DFT results

Compound, Space group, Method, Result
Cs2NaYSb2, Ibam, DFT-HSE06, calculated minimum vertical gap between the valence and conduction bands 1.81 eV; calculated E_gap with SO coupling 1.72 eV; calculated Eg^dir (with SOC) 1.79 eV
C15H13NiS4, P-1, DFT-HSE06, calculated minimum vertical gap between the valence and conduction bands 1.79 eV
C8H10O3, P-1, r2SCAN+rVV10, calculated minimum vertical gap between the valence and conduction bands 3.59 eV
Cs2RbGa9, I-4m2, DFT-r2SCAN, calculated minimum vertical gap between the valence and conduction bands 0.56 eV
vacancy-ordered double perovskite Rb2TiBr6, -, DFT-HSE06, calculated minimum vertical gap between the valence and conduction bands 2.63 eV; calculated E_gap with SO coupling 2.52 eV
MnZn2H5, Imm2, DFT-r2SCAN, calculated minimum vertical gap between the valence and conduction bands 0.94 eV
MnFeS2, P-4m2, DFT-HSE06, calculated minimum vertical gap between the valence and conduction bands 2.76 eV
KLiFeBr5, C2/c, DFT-HSE06, calculated minimum vertical gap between the valence and conduction bands 2.48 eV
stannite Cu2CdSiTe4, I-42m, DFT-HSE06, calculated minimum vertical gap between the valence and conduction bands 1.32 eV; calculated E_gap with SO coupling 1.07 eV; calculated Eg^dir (with SOC) 1.10 eV
Y6CrGe2S14, P1, DFT-HSE06, calculated minimum vertical gap between the valence and conduction bands 1.82 eV
Cs2CaSnF6, Fm-3m, DFT-HSE06, calculated minimum vertical gap between the valence and conduction bands 5.64 eV; calculated E_gap with SO coupling 5.29 eV; calculated Eg^dir (with SOC) 5.51 eV
MgZn2MnO4, I-42m, DFT-HSE06, calculated minimum vertical gap between the valence and conduction bands 2.28 eV